DFT results

Formula; Symmetry; Case; Theory; Remark; Result
La-123 (La-123); -; -; LDA; -; density of electronic states g(E) within roughly 0.4 eV on either side of the Fermi level 0.457 states/eV per atom
CuInAl; Amm2; +0.5% uniaxial strain along [100]; PBE; -; "density of electronic states g(E) within roughly 0.4 eV on either side of the Fermi level 0.346 states/eV per atom; strain energy 0.116 meV per atom; σ (uniaxial, tension positive) 0.463 GPa"
Sb2Sr2MgFe2O8; I4/mmm, #139; -; r2SCAN+rVV10; doubtful: the average over energy may be far from the value at the Fermi level itself, and can even change the other way; "density of electronic states g(E) within roughly 0.4 eV on either side of the Fermi level 0.210 states/eV per atom; spin polarization near the Fermi level -24.18 %"
cobalt nickel silicide Co3NiSi8; Pm-3m, #221; uniaxially strained by +2% along [110], zero transverse strain; r²SCAN; -; "density of electronic states g(E) within roughly 0.4 eV on either side of the Fermi level 0.282 states/eV per atom; strain energy 4.461 meV per atom; σ (uniaxial, tension positive) 5.878 GPa"
molybdenum carbide Mo6C5; C2/m, #12; -; LDA; -; density of electronic states g(E) within roughly 0.4 eV on either side of the Fermi level 0.574 states/eV per atom
Ti5Mo2C3N4; Imm2; -1.5% biaxial strain in the (100) plane; PBEsol; doubtful: the average over energy may be far from the value at the Fermi level itself, and can even change the other way; density of electronic states g(E) within roughly 0.4 eV on either side of the Fermi level 0.391 states/eV per atom
Sn3Cd3SeS2Te3; Cm, #8; same cell size and shape as Sn3Ge3SeS2Te3; rVV10; -; density of electronic states g(E) within roughly 0.4 eV on either side of the Fermi level 0.141 states/eV per atom
W3ReS4Se4; P3m1, #156; -; LDA; -; density of electronic states g(E) within roughly 0.4 eV on either side of the Fermi level 0.236 states/eV per atom
HfNb7C2N6; Pmm2, #25; -; PBE; -; density of electronic states g(E) within roughly 0.4 eV on either side of the Fermi level 0.441 states/eV per atom
Cu-Al compound CuAl5; R-3c, #167; same cell size and shape as MoAl5; LDA; -; density of electronic states g(E) within roughly 0.4 eV on either side of the Fermi level 0.409 states/eV per atom
hafnium zirconium nitride Hf2Zr5N7; C2/m, #12; -2.4% (010) biaxial strain; PBEsol; -; "density of electronic states g(E) within roughly 0.4 eV on either side of the Fermi level 0.301 states/eV per atom; strain energy 23.71 meV per atom; average in-plane normal stress (+ tensile, − compressive) -13.99 GPa"
hafnium zirconium vanadium selenide Hf2ZrVSe8; P-3m1, #164; same cell size and shape as Hf2ZrVS8; PBE+D3(BJ); -; "density of electronic states g(E) within roughly 0.4 eV on either side of the Fermi level 0.331 states/eV per atom; spin polarization near the Fermi level 38.49 %; max. atomic spin moment ms 1.105 Bohr magnetons"
Re-Cu-Zn compound Re3CuZn4; Im-3m, #229; -; LDA; -; density of electronic states g(E) within roughly 0.4 eV on either side of the Fermi level 0.824 states/eV per atom
Sn3Si4C3Ge4; R3m, #160; 2 GPa; rVV10; -; density of electronic states g(E) within roughly 0.4 eV on either side of the Fermi level 0.291 states/eV per atom
Li2VSe2; P-4m2; P-4m2 order with 67% unlike pairs; PBEsol; -; "density of electronic states g(E) within roughly 0.4 eV on either side of the Fermi level 0.441 states/eV per atom; spin polarization near the Fermi level 88.22 %; max. atomic spin moment ms 2.483 Bohr magnetons"
CsLaBi2O7; P4/mmm; -; PBEsol; doubtful; density of electronic states g(E) within roughly 0.4 eV on either side of the Fermi level 0.145 states/eV per atom